{"compound": "monoclinic zirconia", "system": "native O interstitial, C1 geometry, q = -2", "method": "HSE06 at r2SCAN's lattice", "O–Zr separation averaged over 2 neighbours of the defect's oxygen atom (72-site supercell, single-k-point sampling) [Å]": 2.113}